- Hg3ZnTe4 (R3m), (11-20) surface, 4.5 Å film: HISS E_vac − E_VBM 5.78 eV